DFT results

Calculations on palladinite (palladium monoxide) with r2SCAN yield a total magnetic moment per atom of 0.0 μB/atom.